Computed values

PBEsol ΔSCF on r2SCAN+rVV10 geometries predicts that a surface Ir atom (bonded to 9 Ir, and to S of the adsorbate; 0.2 Å above the adsorbate-free surface's top heavy atom) beside intact adsorbed SF4 on pristine iridium (111) substrate (surface concentration Γ = 0.98 nm⁻²) (remark: its lab check passed, but had no case like this; at best metastable, as a reacted form is lower) has a core-level Ir 4f7/2 binding energy (from the Fermi level, calibrated to one measured line) of 60.77 eV and a core-level Ir 4f7/2 binding-energy shift (relative to the substrate's own line) of -0.03 eV.